r2SCAN gives an In atom (bonded to 5 O; 3.90 Å from the defect) at interstitial H (charge -1; as H on metal; nearest metals In at 1.9 Å, In at 2.0 Å, Zn at 2.2 Å, Ga at 3.2 Å and Zn at 3.3 Å) in reduced-density amorphous InGaZnO4 (ρ = 5.53 g cm⁻³) (remark: such values missed their lab check, which had only other elements; a learned potential made the glass; usually not the lowest form at this charge) an indium-115 quadrupolar coupling C_Q of -196 MHz and a ηQ of 0.45.
HSE06 on r2SCAN geometries predicts that an In atom (bonded to 5 O at 2.07 to 2.33 Å) in amorphous In-Zn-O with In:Zn = 1:1 (melt-quench model no. 3, without defects) (remark: such values missed their lab check, which had only other elements; a learned potential made the glass) has an indium-115 quadrupolar coupling C_Q of 250 MHz.
LAK on r2SCAN geometries predicts that an In atom (bonded to 5 O at 2.08 to 2.24 Å) in amorphous multicomponent oxide with In, Ga and Zn cations in a mole ratio of 5:1:6 (melt-quench model no. 1, without defects) (remark: such values missed their lab check, which had only other elements; a learned potential made the glass) has an indium-115 quadrupolar coupling C_Q of -158 MHz.
HSE06 on r2SCAN geometries predicts that an In atom (bonded to 6 O; 3.20 Å from the defect) at interstitial H (charge -1; as a hydroxyl; nearest metals Zn at 2.3 Å, Zn at 2.3 Å, Zn at 2.5 Å, In at 2.7 Å and In at 3.1 Å) in amorphous In-Ga-Zn oxide (In:Ga:Zn = 4:2:3) (remark: such values missed their lab check, which had only other elements; a learned potential made the glass; it may ionize in a larger cell; metals trap two of the electrons, and in HSE06 such forms are almost never as stable as charge +1) has an indium-115 quadrupolar coupling C_Q of 139 MHz.
r2SCAN gives an In atom (bonded to 6 O; to 5 O without the defect; 3.91 Å from the defect) at interstitial H (charge -1; as a hydroxyl; nearest metals Zn at 2.4 Å, Ga at 2.4 Å, Zn at 2.6 Å, Ga at 2.9 Å and Zn at 3.2 Å) in amorphous multicomponent oxide with In, Ga and Zn cations in a mole ratio of 1:3:6 (remark: such values missed their lab check, which had only other elements; a learned potential made the glass; it may ionize in a larger cell; metals trap two of the electrons, and in HSE06 such forms are almost never as stable as charge +1) an indium-115 quadrupolar coupling C_Q of -365 MHz and a ηQ of 0.50.
r2SCAN gives an In atom (bonded to 5 O; 2.41 Å from the defect) at interstitial H (charge -1; as a hydroxyl; nearest metals Zn at 2.2 Å, In at 2.4 Å, In at 2.6 Å, Ga at 2.7 Å and Zn at 3.2 Å) in amorphous multicomponent oxide with In, Ga and Zn cations in a mole ratio of 4:1:1 (remark: such values missed their lab check, which had only other elements; a learned potential made the glass; the structure isn't a minimum in HSE06; metals trap two of the electrons, and in HSE06 such forms are almost never as stable as charge +1; includes a lasting rearrangement of the glass) an indium-115 quadrupolar coupling C_Q of 175 MHz and a ηQ of 0.79.
HSE06 on r2SCAN geometries gives an In atom (bonded to 6 O; 3.48 Å from the defect) at an O vacancy holding one H (charge +1; as H on metal; the missing O was bonded to 1 In and 2 Ga; nearest metals Ga at 1.8 Å, In at 2.0 Å, Ga at 2.7 Å, Ga at 3.0 Å and In at 3.2 Å) in amorphous In-Ga-O with In:Ga = 1:1 (remark: such values missed their lab check, which had only other elements; a learned potential made the glass) an indium-115 quadrupolar coupling C_Q of -284 MHz.
HSE06 on r2SCAN geometries gives an In atom (bonded to 6 O at 2.13 to 2.32 Å) in amorphous multicomponent oxide with In, Ga and Zn cations in a mole ratio of 3:1:2 (melt-quench model no. 1, without defects) (remark: such values missed their lab check, which had only other elements; a learned potential made the glass; the sign means little, as η is near 1) an indium-115 quadrupolar coupling C_Q of 87 MHz.
r2SCAN gives an In atom (bonded to 5 O and 1 H; to 5 O without the defect; 1.97 Å from the defect) at an O vacancy holding one H (charge +1; as H on metal; the missing O was bonded to 2 In and 1 Ga; nearest metals Ga at 1.9 Å, In at 2.2 Å, In at 2.4 Å, Ga at 3.0 Å and Ga at 3.4 Å) in amorphous In-Ga-O with In:Ga = 1:2 (remark: such values missed their lab check, which had only other elements; a learned potential made the glass; the sign means little, as η is near 1) an indium-115 quadrupolar coupling C_Q of 206 MHz and a ηQ of 0.92.
r2SCAN gives an In atom (neighbours O at 2.05, 2.06, 2.13 and 2.14 Å; H at 1.92 Å; nearest metal Zn at 3.06 Å; 1.92 Å from the defect) at an O vacancy holding two H (charge +2; as one H on metal and a hydroxyl; the missing O was bonded to 3 In; nearest metals In at 2.1 Å, In at 2.1 Å, In at 2.3 Å, In at 3.4 Å and In at 3.6 Å) in amorphous In-Zn-O with In:Zn = 5:1 (remark: such values missed their lab check, which had only other elements; a learned potential made the glass; includes a lasting rearrangement of the glass) an indium-115 quadrupolar coupling C_Q of 116 MHz and a ηQ of 0.77.
LAK on r2SCAN geometries predicts that an In atom (bonded to 6 O at 2.12 to 2.39 Å) in amorphous In-Zn-O with In:Zn = 2:1 (melt-quench model no. 1, without defects) (remark: such values missed their lab check, which had only other elements; a learned potential made the glass) has an indium-115 quadrupolar coupling C_Q of -165 MHz.
LAK on r2SCAN geometries gives an In atom (neighbours O at 2.05, 2.10, 2.11, 2.11 and 2.18 Å; nearest metal In at 3.20 Å; 2.25 Å from the defect) at an O vacancy (charge +2; the missing O was bonded to 1 In and 2 Ga; nearest metals Ga at 2.0 Å, Ga at 2.1 Å, In at 2.2 Å, Ga at 3.2 Å and In at 3.2 Å) in amorphous In-Ga-O with In:Ga = 3:1 (remark: such values missed their lab check, which had only other elements; a learned potential made the glass) an indium-115 quadrupolar coupling C_Q of 180 MHz and a ηQ of 0.44.